Calculated properties

formula	system	theory	remark	E_seg at the most stable segregation site, relative to a substitutional site in bulk NiSi (negative if bound) [eV]
NiSi (MnP-type), (011) twin boundary, Sb on Si site	one solute atom per 0.66 nm²	RPBE	not checked against measurements	-0.21